Calculated properties

MoTi$_2$Zn$_3$ (space group No. 123)
functional: r2SCAN meta-GGA
remark: doubtful
resistivity ρ at 300 K: 24.0 μΩ-cm

Ga$_4$HgP$_4$Te (space group No. 160), -2.4% isotropic strain within the (0001) plane
functional: DFT-LDA
V/N: 21.3 Å3/atom